Computed values

Crystal	Symmetry	Case	Theory	Remark	Result
alpha-Al2O3	R-3c	C on O's site next to Y on Al's site, charge +3, spin 1/2, about C1 symmetry	DD-PBE0 on HSE06 geometries	-	total spin population on the Al atoms 0.07 electrons; total spin population on the C atoms 0.63 electrons; total spin population on the O atoms 0.26 electrons; total spin population on the Y atoms 0.04 electrons
O interstitial near the amorphous Al2O3/amorphous In3GaZn2O8 interface	-	1.3 Å into the amorphous Al2O3 from interface 1, bonded to 2 O at charge +2, bonded to 3 Al at charge -2	TASK	one site in one model; includes a wider rearrangement of the stack; the defect moves or rebonds away from this site; not converged with the cell's size; its depth differs with its charge; the same calculation in HSE06 missed its lab check	effective U for charge state 0 0.31 eV; effective U for charge state -1 -0.09 eV
Sc/F co-doped SrZrO3 perovskite (1 Sc replacing Zr and 1 F replacing O per 8 f.u.)	-	lowest arrangement found, stress-free, space group P1, pseudocubic axes a ≤ b ≤ c	DFT-LDA	not checked against measurements; includes local shifts around the defects	average Zr polar off-centering along a 0.021 Å; average polar displacement of Zr along b 0.001 Å; c component of the average Zr polar displacement 0.005 Å; polarization estimated from nominal ionic charges 1.7 μC/cm2
clean C(100)-(2×1) surface of diamond, with symmetric dimers, after uptake of 19.8 Cl atoms/nm²	-	reaction Cl(g) → Cl(surface), 1.01 nm² cell	HSE06//r²SCAN+rVV10	r2SCAN+rVV10 missed its lab check on metals; a rebuilt layer, which a real surface needn't reach; r2SCAN+rVV10's magnetism here may be an artefact	coverage-averaged reaction energy, 0 → this coverage -1.75 eV
Re	P63/mmc	free-standing 1.78 nm thick (0001) film, 8 atomic layers	DFT (r2SCAN)	not checked against measurements	per-atom excess energy E_exc vs. bulk (0 K) 0.280 eV per atom; effective surface energy γ_eff at 0 K (excess energy per nominal area) 2.72 J m-2
gallium mononitride	-	Ca_{Ga}–Al_{Ga} complex, charge +1, spin 1, about C1 symmetry, nucleus: Ga with 4 N at 1.92 to 1.96 Å, 4.05 Å from the atom with the most spin	hybrid DFT (HSE06)	the isotropic part lacks core polarization	isotropic hf interaction constant a of ⁶⁹Ga -51.1 MHz; b(⁶⁹Ga) (axial hf term, A∥ = a + 2b) 0.94 MHz
zincblende boron monophosphide	-	Sr_{B} defect	hybrid DFT (HSE06)	not converged with the cell's size; not checked against measurements	zero-phonon line (ZPL) for hole capture at q = -1 1.07 eV
polar orthorhombic Hf0.5Zr0.5O2(111) thin film (space group Pca2_1) with rhodium (111) top and bottom electrodes shorted together	-	6 cation planes thick, ordered alloy, fcc Rh strained to fit the film, abrupt single-domain model, polarization counted from cubic fluorite, with 1/2 F added for each outermost cation at its top interface, polarized away from the top interface	r²SCAN+rVV10	not checked against measurements	change in conduction band offset at the top electrode relative to the stoichiometric interface 0.05 eV
oxidation of GeH(SiH3)2–SiH3 (SiGe model cluster) at the Ge–Si bond by CH3COOOH(aq)	-	3 further explicit waters, etchant at 1 mol/L, one-step oxidation	r²SCAN-D4/SMD//B3LYP-D4	this method missed its lab check	free-energy barrier relative to infinitely separated reactants, Ge-O forms, Si-O forms, Ge-Si breaks, O-O breaks, 4 H transfers, 25 °C 66.7 kJ/mol
polar orthorhombic (Pca21) Hf0.5Zr0.5O2 with Ga on 12.5% of the cation sites and compensating vacancies on 3.12% of the O sites	-	clamped to the polar phase's (001) plane at +2% biaxial strain, in its own lowest orientation, one quasi-random Hf14Zr14Ga4O62 cell	DFT (PBEsol)	not checked against measurements	shortest lattice parameter of the pseudocubic cell 4.962 Å; second-longest pseudocubic lattice parameter 5.114 Å; longest pseudocubic lattice parameter 5.349 Å
a-In-Zn-O (cation ratio In:Zn = 5:1)	-	In atom (bonded to 6 O; 3.32 Å from the defect) at an O vacancy with one H 2.1 Å away (charge -1; as H on metal; the missing O was bonded to 3 In; the metals nearest to the vacant site are In at 1.7 Å, In at 1.8 Å, In at 2.2 Å, In at 3.6 Å and In at 3.9 Å)	DFT (r2SCAN)	not checked against measurements; a learned potential made the glass; the structure isn't a minimum in HSE06; metals trap two of the electrons, and in HSE06 such forms are almost never as stable as charge +1; without the cell's charged background, about 0.2 eV higher per unit of positive charge; with the core hole its sign may differ	ΔEB(In 1s, initial state) with respect to the pristine-film In average -0.23 eV; initial-state In 1s core-level shift (CLS) from the same atom's binding energy in the pristine structure 0.07 eV
CoF2 adsorbed on CoSi2(110) exposing both Co and Si atoms	-	-	detailed balance with unit sticking on optB88-vdW//rev-vdW-DF2	the same calculation in rev-vdW-DF2 missed its lab check on binding energies; some starts fell apart, so it may be short-lived	common logarithm of the desorption rate coefficient k_des in s⁻¹ at 200 °C -10.5; common logarithm of the desorption rate coefficient k_des in s⁻¹ at 300 °C -5.7; common logarithm of the desorption rate coefficient k_des in s⁻¹ at 400 °C -2.4
adsorbed TaF5 on Si-terminated TaSi2(10-12) carrying 6.5 pre-adsorbed I per nm²	-	1.53 nm² cell	rev-vdW-DF2	the surface itself rearranges; an adsorbed state may be short-lived; the search may have missed a lower arrangement of the layer	longest Ta–F bond in the adsorbed species 1.91 Å
solid C8H18Cl2N2Sb2 (SMILES CC(C)(C)[N]1[Sb]2([Cl])=[Sb]1([Cl])[N]2C(C)(C)C)	-	molecular crystal, space group P21/c, 12 formula units per primitive cell	rev-vdW-DF2	the crystal's bond lengths may be wrong, to judge by measurements; the crystal's structure is less sure, from a coarse mesh	average Sb–Cl bond length 2.649 Å; average Sb–N bond length 2.048 Å; mean Sb-Sb bond length 3.183 Å; shortest non-bonded Sb...Cl distance between molecules 2.96 Å; shortest non-bonded C...H distance between molecules 2.38 Å; shortest H···H contact between neighboring molecules 1.97 Å
reaction ZrI4(g) + 7/4 [AlI3]2(g) + 13/2 H2(g) → ZrAl3(s) + 1/2 AlI3(g) + 13 HI(g)	-	-	rev-vdW-DF2	this method missed its lab check, putting depositions too far uphill	reaction energy (electronic) 13.00 eV; reaction free energy ΔG(T = 200 °C, pi = 1 bar for each gas) 9.58 eV; reaction free energy ΔG(T = 300 °C, pi = 1 bar for each gas) 8.95 eV; reaction free energy ΔG(T = 400 °C, pi = 1 bar for each gas) 8.34 eV
copper dialuminide	I4/mcm	(101) surface plane, C16 structure, 18.7 Å slab, relaxed in the 1×1 cell, cut between atomic planes 1.20 Å apart, with Al outermost on both sides	DFT (r2SCAN)	-	WF 4.58 eV
iron interstitial in hydrogenated SiCN glass, 39 at.% hydrogen	-	charge 0, mean over cells	HSE06 on r²SCAN geometries	not checked against measurements; the glass is a bond-switching model; charge or spin leaves the guest in some cells; an electronic state is unsure	activation barrier for moving 10 Å from the ground-state site 2.63 eV
gaseous Pt(CO)3(py)	-	name: tricarbonyl(pyridine)platinum	binary-encounter-Bethe (BEB) theory on Hartree-Fock orbitals with an ωB97M-V threshold	not checked against measurements	total ionisation cross section σ_ion for 70 eV electrons 25.1 Å²; total ionisation cross section σ_ion for 100 eV electrons 25.1 Å²; total ionisation cross section σ_ion for 200 eV electrons 20.8 Å²; total ionisation cross section σ_ion for 500 eV electrons 12.7 Å²; total ionisation cross section σ_ion for 1000 eV electrons 7.81 Å²
bare NiAl(110)	-	ordered monolayer of the carboxylic acid C7HF5O2 (R-COOH → RCOO* + ½ H2, R = pentafluorophenyl)	BEEF-vdW on rev-vdW-DF2 geometries	this kind of calculation missed its lab check	SAM packing density with the lowest energy per adsorbate (2.89 vs 3.46 vs 4.33) 3.46 molecules/nm²
HfO2	Pca21	C on O's site next to Ta on Hf's site, charge -3, at a 4-fold site of O, C1 symmetry, local vibrational mode: the only one, mainly a stretch of Ta-C	DFT (r2SCAN)	its lab check passed, but had no case like this	harmonic isotope shift ν(¹³C) − ν(¹²C) for substitution of the defect C atom -28.4 cm^-1
near-interface Si dangling bond with three Si back-bonds at Al2O3/Si(001)	-	0.9 Å into the Si from interface 1, the upper (001) face of Si against Al2O3, total charge 0, reaction: Si-H + NH3 → Si-NH2 + H2	HISS + transition-state theory with a kT/h prefactor	one path at one site in one model; an end point may not be fully relaxed; more than one step, with one saddle converged; not checked against measurements	common logarithm of the zero-point-corrected back-reaction rate in s⁻¹ at 125 °C -7.4; common logarithm of the zero-point-corrected back-reaction rate in s⁻¹ at 400 °C 1.1
HfZrO4	Pc	Mg on Hf's site next to interstitial H, net spin 1 μB at charge -2 and 0 μB at charge -3	HISS + one-dimensional multiphonon theory with HSE06 coupling	one charge is never the lowest (negative U); the pair isn't bound at some charges; one vibration describes it poorly; the host also self-traps holes; other routes probably dominate; such values missed their lab check badly, and real capture can be far faster	direct NMP hole capture cross section, 300 K, charge state -3 1.8e-18 cm²
monoclinic ZrO2	P21/c	Ni on Zr's site, net spin 2 μB at charge +2 and 1 μB at charge +1, in a metastable form at charge +1	HISS	the same atoms are lower as another defect; the host also self-traps holes; such values missed their lab check	vertical excitation energy from the VBM to the defect level, initial charge state +2 2.27 eV
Ca/Zr co-doped SrTiO3 perovskite (6 Ca replacing Sr and 6 Zr replacing Ti per 8 f.u.)	-	one quasi-random cell, stress-free, space group P1, pseudocubic axes a ≤ b ≤ c, single domain at 0 K and fixed strain	DFT (PBEsol)	the same calculation in r2SCAN+rVV10 missed its lab check; the perovskite cell's tilts and polarity may come from its cation order; the cell is polar, so this may be a frozen ferroelectric's response; omits the quantum motion that keeps real SrTiO3 non-polar	average static dielectric constant 54.2; static dielectric constant along a 78.7; static εr along b 50.5; static dielectric tensor component εcc 33.4
H abstraction from HCOOH* forming COOH* and H* on Mo(110) functionalized with 2.3 acac per nm²	-	1.75 nm² cell, acac: acetylacetonate	r²SCAN+rVV10//rev-vdW-DF2	not checked against measurements; the layer has a lower arrangement that the search missed	ΔEr (each adsorbed species calculated separately) -0.73 eV
wurtzite AlN	P63mc	S on N's site next to Zr on Al's site, charge 0, spin 1, about C3v symmetry, nucleus: Al with 3 N at 1.85 to 1.87 Å and 1 S at 2.19 Å, 3.77 Å from the atom with the most spin, mean of 3 alike	DD-PBE0 on HSE06 geometries	the isotropic part lacks core polarization	isotropic hyperfine parameter a for ²⁷Al 17.6 MHz; ²⁷Al dipolar hyperfine coupling b (A∥ = a_iso + 2b) 1.48 MHz
TiAlN2	I41/amd	C trapped at a vacancy of Al, C next to 1 N, host N displaced off the lattice sites, including the vacancy's formation, C taken from CH4 with release of H2, removed Al referred to the pure element	DFT (r2SCAN)	not checked against measurements; a site further from the vacancy may bind it more	E_sol (no ZPE) 7.05 eV; zero-point-corrected energy of solution ΔE_sol 6.52 eV
rock salt-type GaN:Be,Si (4.17% Be, 4.17% Si, relative to all cations)	-	stress-free, one quasi-random Ga44Be2Si2N48 cell	r²SCAN+rVV10	not checked against measurements	cell parameter a 4.195 Å
β-Si3N4(0001) with 6.0 NH2 and 6.0 NH per nm²	-	band of the rock of NH2 bonded to Si (the higher in wavenumber of 2 such; 3 modes per cell) at the reacting site after the step N-H* + HfI4 → N-HfI3* + HI, 1.5 nm² cell	DFT (PBEsol)	not checked against measurements; the product may have lower forms	infrared intensity per cell for polarization perpendicular to the surface 9.7 km/mol
β-gallium sesquioxide	-	Au_{Ga} defect, charge +1, spin 1/2, on the Ga site with 6 O at a mean 2.00 Å, about C1 symmetry, nucleus: O with 2 Ga at 1.87 to 2.00 Å and 1 Au at 2.00 Å, 2.0 Å from the atom with the most spin	hybrid DFT (HSE06)	the sign means little, as η is near 1	quadrupolar coupling constant χ of oxygen-17 8.41 MHz; ηQ 0.96
a-In-Zn-O (cation ratio In:Zn = 1:2)	-	O atom (neighbours Zn at 1.95 Å (which has 4 O), In at 2.08 Å (4 O), In at 2.19 Å (5 O), Zn at 2.29 Å (5 O); 2.65 Å from the defect) at an O vacancy holding one H (charge -1; as H on metal; the missing O was bonded to 3 In and 2 Zn; nearest metals In at 1.8 Å, Zn at 2.1 Å, In at 2.3 Å, In at 2.8 Å and Zn at 2.9 Å)	LAK on r²SCAN geometries	such values missed their lab check; a learned potential made the glass; it may ionize in a larger cell; metals trap two of the electrons, and in HSE06 such forms are almost never as stable as charge +1	¹⁷O QCC (C_Q) 4.42 MHz; asymmetry parameter η of the electric field gradient tensor 0.15
a-SiO_x with x = 1.75 (simulation cell: Si40O70)	-	one He atom	transition-state theory on r²SCAN+rVV10	not checked against measurements; the glass is a bond-switching model; uncertain by an order of magnitude or more; a real film may be far more permeable	decadic logarithm of the gas permeability coefficient in mol/(m s Pa), low-concentration limit, 25 °C, median of 5 model cells -17.4; decadic logarithm of the gas permeability coefficient in mol/(m s Pa), low-concentration limit, 200 °C, median of 5 model cells -15.9; decadic logarithm of the gas permeability coefficient in mol/(m s Pa), low-concentration limit, 400 °C, median of 5 model cells -15.1; decadic logarithm of the gas permeability coefficient in mol/(m s Pa), low-concentration limit, 900 °C, median of 5 model cells -14.2